First-principles data

## TiTaC (P21/m)
r2SCAN+SOC results
average DOS within approximately ±0.2 eV of the Fermi level: 0.707 states/eV per atom